formula  space group  case  method  remark  result
monoclinic HfO2  P21/c  F on O's site next to Sc on Hf's site, charge -1, spin 1/2, on the O site with 3 Hf at a mean 2.08 Å, about C1 symmetry, nucleus: Hf with 6 O at 2.07 to 2.28 Å and 1 F at 2.19 Å, with the most spin  r²SCAN on HSE06 geometries  -  net spin on the atom (in its Voronoi cell) 0.257 electrons
4H-SiC  P63mc  S on C's site next to S on C's site, 4H polytype, charge +1, spin 1/2, on the hexagonal site of C and the quasi-cubic site of C, about Cs symmetry, nucleus: C with 4 Si at 1.88 to 1.89 Å, 3.56 Å from the atom with the most spin, mean of 2 alike  r²SCAN on HSE06 geometries  -  net spin on the atom (in its Voronoi cell) 0.005 electrons
α-aluminium oxide  #167  Pt incorporated on the Al sublattice (PtAl), charge +2, spin 1/2, about C1 symmetry, nucleus: Pt with 6 O at 1.90 to 1.98 Å, part of the defect and with the most spin  HSE06  -  net spin on the atom (in its Voronoi cell) 0.372 electrons; net s spin on the atom (in its PAW sphere) 0.001 electrons; net p spin on the atom (in its PAW sphere) 0.001 electrons; net d spin on the atom (in its PAW sphere) 0.368 electrons
diamond cubic elemental silicon  #227  Au–Sb complex (AuSi–SbSi), charge -1, spin 1/2, about Cs symmetry, nucleus: Si with 4 Si at 2.34 to 2.36 Å, 5.82 Å from the atom with the most spin, mean of 2 alike  PBEsol on HSE06 geometries  -  net spin on the atom (in its Voronoi cell) 0.015 electrons
beta-gallia  -  C–Ge complex (CO–GeGa), charge 0, spin 1/2, on the Ga site with 4 O at a mean 1.84 Å and the O site with 3 Ga at a mean 1.87 Å, about C1 symmetry, nucleus: O with 1 Ge at 1.79 Å and 2 Ga at 1.98 to 2.03 Å, 2.97 Å from the atom with the most spin  r²SCAN on HSE06 geometries  -  net spin on the atom (in its Voronoi cell) 0.019 electrons
rutile TiO2  P42/mnm  Ga on Ti's site next to a vacancy of O, charge 0, spin 1/2, about C1 symmetry, nucleus: Ti with 6 O at 1.86 to 2.03 Å, 2.83 Å from the atom with the most spin  PBEsol on HSE06 geometries  the defect's images may have set the spin's place  net spin on the atom (in its Voronoi cell) 0.119 electrons
ordered Hf0.5Zr0.5O2  #7  Rh incorporated on the Hf sublattice (RhHf), polar orthorhombic phase, Hf and Zr in alternate (001) planes, charge 0, spin 1/2, about C1 symmetry, nucleus: Hf with 7 O at 2.02 to 2.35 Å, 3.44 Å from the atom with the most spin  r²SCAN on HSE06 geometries  -  net spin on the atom (in its Voronoi cell) 0.000 electrons
diamond-cubic germanium  -  Cu on a lattice site (CuGe), at the measured lattice, charge 0, spin 1/2, about Cs symmetry, nucleus: Ge with 4 Ge at 2.45 to 2.46 Å, 3.99 Å from the atom with the most spin, mean of 2 alike  PBEsol on HSE06 geometries  probably depends on the cell's size; sensitive to the k-mesh  net spin on the atom (in its Voronoi cell) 0.032 electrons
zinc-blende GaAs  F-43m  Ga on As's site next to Te on As's site, charge 0, spin 1/2, about Cs symmetry, nucleus: Ga with 1 Ga at 2.39 Å, 2 As at 2.44 Å and 1 Te at 2.77 Å, 2.39 Å from the atom with the most spin  PBEsol on HSE06 geometries  -  net spin on the atom (in its Voronoi cell) 0.039 electrons
A-lanthanum(III) oxide  -  F–vacancy complex (FO–VO), charge -1, spin 1, on the O site with 6 La at a mean 2.73 Å and the O site with 4 La at a mean 2.39 Å, about Cs symmetry, nucleus: La with 6 O at 2.41 to 3.04 Å, with the most spin  r²SCAN on HSE06 geometries  -  net spin on the atom (in its Voronoi cell) 0.503 electrons
antiferrodistortive strontium titanium oxide  -  Os incorporated on the Ti sublattice (OsTi), charge 0, spin 1, about C1 symmetry, nucleus: Os with 6 O at 1.93 to 2.00 Å, part of the defect and with the most spin  r²SCAN on HSE06 geometries  some of the distortion may be the host's own  net spin on the atom (in its Voronoi cell) 1.291 electrons
wurtzite aluminium nitride  #186  Fe incorporated on the Al sublattice (FeAl), charge 0, spin 5/2, about C3v symmetry, nucleus: Fe with 4 N at 1.95 to 1.97 Å, part of the defect and with the most spin  r²SCAN on HSE06 geometries  -  net spin on the atom (in its Voronoi cell) 3.985 electrons
bixbyite In2O3  Ia-3  Ir on In's site, charge +1, spin 1/2, on the In site with 6 O at a mean 2.18 Å, about Ci symmetry, nucleus: Ir with 6 O at 2.00 to 2.06 Å, part of the defect and with the most spin  DD-PBE0 on HSE06 geometries  -  net spin on the atom (in its Voronoi cell) 0.735 electrons
bixbyite yttrium(III) oxide  -  Cu incorporated on the Y sublattice (CuY), charge +2, spin 1, on the Y site with 6 O at a mean 2.28 Å, about C1 symmetry, nucleus: Y with 6 O at 2.18 to 2.36 Å, 2.27 Å from the atom with the most spin  HSE06  a lower, rearranged state exists  net spin on the atom (in its Voronoi cell) -0.011 electrons; net s spin on the atom (in its PAW sphere) -0.003 electrons; net p spin on the atom (in its PAW sphere) -0.002 electrons; net d spin on the atom (in its PAW sphere) -0.017 electrons; net f spin on the atom (in its PAW sphere) 0.004 electrons
m-zirconium oxide  -  Cl–H complex (Cl_O–H_i), charge -1, spin 1/2, on the O site with 3 Zr at a mean 2.09 Å, about C1 symmetry, nucleus: Zr with 7 O at 2.05 to 2.34 Å and 1 Cl at 3.28 Å, 4.02 Å from the atom with the most spin  PBEsol on HSE06 geometries  -  net spin on the atom (in its Voronoi cell) 0.038 electrons
rock-salt magnesia  -  Ti–vacancy complex (TiMg–VMg), charge -1, spin 1/2, about Cs symmetry, nucleus: Ti with 6 O at 1.95 to 2.17 Å, part of the defect and with the most spin  HSE06  -  net spin on the atom (in its Voronoi cell) 0.891 electrons; net s spin on the atom (in its PAW sphere) 0.006 electrons; net p spin on the atom (in its PAW sphere) 0.007 electrons; net d spin on the atom (in its PAW sphere) 0.862 electrons
HfSiO4  I41/amd  La on Hf's site next to La on Hf's site, charge -1, spin 1/2, about C2h symmetry, nucleus: O with 1 Si at 1.60 Å, 1 Hf at 2.09 Å and 1 La at 2.50 Å, 2.47 Å from the atom with the most spin, mean of 2 alike  r²SCAN on HSE06 geometries  -  net spin on the atom (in its Voronoi cell) 0.106 electrons